When gaseous ZrCl4(py)⁺ (doublet, cation of: tetrachloro(pyridine)zirconium) is calculated with ωB97X-D3(BJ), the highest Hirshfeld-partitioned spin population at a single Cl center is 0.51 and the Hirshfeld spin population on the pyridine ligand is 0.00.